First-principles data

crystal, symmetry, system, functional, remark, result
RbSr2TaO5, Immm, "(010) surface, 9.4 Å film", DFT-HSE06, -, electron affinity χ 3.1 eV
La5Pt2Sn intermetallic, Fmmm, "K_La defect (3-fold site), 1 out of 20", DFT-r2SCAN, -, unit-cell edge length a 11.71 Å; b lattice parameter 11.69 Å; unit-cell parameter c 14.06 Å; mean dopant–neighbour distance over the 3 closest atoms 3.400 Å; volume change per atom 0.642 %
Nb6Mo intermetallic, C2/m, "(100) face, t_film = 10.2 Å", DFT-r2SCAN, -, N(E) within ~0.2 eV of EF 1.199 states/eV per atom
SrGeV2O8, C2/m, "(100) face, t_film = 12.6 Å", DFT (LDA), -, ionization potential (IP) 6.7 eV
molybdenum trioxide, P1, "neutral V_O defect (site 9 of 12), supercell of 32 atoms, under molybdenum-rich conditions", LAK, doubtful: it includes the strain energy of another functional's geometry, formation energy 0.9 eV
TaNbAsP, P1, "Mo_Nb defect (next to 2 As and 4 P), 1 out of 12", rev-vdW-DF2, doubtful: it includes the strain energy of another functional's geometry, substitutional energy 1.0 eV
nickel arsenide (Ni2As), Fm-3m, "(111) face, t_film = 12.5 Å", SOGGA, -, surface energy σ 1.1 J/m²
barium copper hafnium selenide (BaCu2HfSe4), I222, "(100) face, t_film = 12.6 Å", sX-LDA, doubtful: it includes the strain energy of another functional's geometry, surface energy σ 0.4 J/m²
PtPd9Ag2 intermetallic, P4/mmm, "Mg_Ag defect, 1 out of 4", DFT-PBEsol, -, substitutional energy -1.9 eV
Zn2InAsN4, Pmn21, -, DFT (LDA), -, calculated electronic band gap 1.0 eV
manganese nickel phosphide (MnNiP), P4/nmm, "(100) face, t_film = 8.4 Å", DFT-r2SCAN, -, electron work function 4.6 eV
Sn2Sb2Te5, P-3m1, "neutral H_i defect, 36-atom simulation cell, with respect to the elemental phases", r2SCAN+rVV10, -, formation energy 1.2 eV